Simulation summary

We ran r2SCAN on A15 V3Ir in Pm-3n and found that its density of states within about 0.2 eV of the Fermi energy is 0.511 states/eV per atom. When rhombohedral CdSiN2 in R-3m (lattice parameters set to CdCN2 values) is calculated with r2SCAN, the density of states within about 0.2 eV of the Fermi energy is 0.144 states/eV per atom. When tetragonal CaNi2SiAs in I4mm is calculated with PBEsol, the density of states within about 0.2 eV of the Fermi energy is 0.632 states/eV per atom, the modulus of rigidity (Hill average) is 55.47 GPa, the VRH-averaged elastic modulus E is 142.7 GPa, the elastic constant C11 is 201.1 GPa, the elastic constant C12 is 47.35 GPa and the elastic constant C13 is 80.50 GPa. When TaNi2 in Immm is calculated with LDA, the density of states within about 0.2 eV of the Fermi energy is 0.442 states/eV per atom and the mean magnitude of the group velocity on the Fermi surface is 4.164 10⁵ m/s. When Zr2CS MAX phase in P63/mmc is calculated with AM05, the density of states within about 0.2 eV of the Fermi energy is 0.216 states/eV per atom. When orthorhombic TiW6Ga in Amm2 is calculated with HSE06 (remark: doubtful: the average over energy may be far from the value at the Fermi level itself, and can even change the other way), the density of states within about 0.2 eV of the Fermi energy is 0.484 states/eV per atom. We ran PBEsol on tetragonal W5Mo4 in I4/mmm (biaxially strained by -1% in the (100) plane) and found that its density of states within about 0.2 eV of the Fermi energy is 0.518 states/eV per atom, its strain energy per atom is 5.852 meV per atom and its average in-plane normal stress (+ tensile, − compressive) is -6.071 GPa. When CaPtSn in P4/nmm is calculated with r2SCAN, the density of states within about 0.2 eV of the Fermi energy is 0.553 states/eV per atom. When cubic TiRuRhSn in F-43m is calculated with r²SCAN-L, the density of states within about 0.2 eV of the Fermi energy is 1.191 states/eV per atom and the mean magnitude of the group velocity on the Fermi surface is 1.826 10⁵ m/s. We ran optB88-vdW on monoclinic ZnLa2 in C2/c and found that its density of states within about 0.2 eV of the Fermi energy is 1.139 states/eV per atom. When MgTiZr2C in P4/mmm (on the lattice of MgScZr2C) is calculated with LDA, the density of states within about 0.2 eV of the Fermi energy is 0.651 states/eV per atom. We ran PBEsol on monoclinic CsVS2 in C2/c (-3% strain along [010], no Poisson relaxation) and found that its density of states within about 0.2 eV of the Fermi energy is 0.581 states/eV per atom, its spin polarization around the Fermi energy is -48.49 %, its maximum spin magnetic moment on a single atom is 0.333 μ_B, its strain energy per atom is 2.176 meV per atom and its applied uniaxial stress (σ > 0 for tension) is -0.830 GPa. We ran PBEsol on rhombohedral RuAg4 in R-3m (lattice parameters set to RuPt4 values) and found that its density of states within about 0.2 eV of the Fermi energy is 0.675 states/eV per atom and its spin polarization around the Fermi energy is 4.10 %. We ran PBEsol on hexagonal SrCuSb in P-6m2 (lattice parameters set to SrPtSb values) and found that its density of states within about 0.2 eV of the Fermi energy is 0.229 states/eV per atom, its mean magnitude of the group velocity on the Fermi surface is 3.654 10⁵ m/s, its free-carrier plasma energy averaged over all directions is 1.900 eV, its ħω_p,ab is 2.096 eV, its c-axis unscreened plasma energy is 1.429 eV and its direction-averaged ρλ is 63.92 10⁻¹⁶ Ω m². When tetragonal In5Ni in P4/mmm is calculated with r2SCAN, the density of states within about 0.2 eV of the Fermi energy is 0.525 states/eV per atom. When MoFeCoPb in F-43m is calculated with PBEsol+SOC, the density of states within about 0.2 eV of the Fermi energy is 0.913 states/eV per atom, the maximum spin magnetic moment on a single atom is 1.434 μ_B and the highest atom-resolved orbital moment mL in absolute value is 0.062 μ_B.